compound & space group & method & result \\
\hline
tetragonal U$_3$Si & - & GGA-PBEsol & electronic density of states near the Fermi level (within about 0.2 eV) 2.096 states/eV per atom; ΔE (vs. Fmmm phase) 0.770 meV per atom \\
Au$_2$Mg$_3$ & R$\bar{3}$m, no. 166 & GGA-PBEsol & electronic density of states near the Fermi level (within about 0.2 eV) 0.397 states/eV per atom \\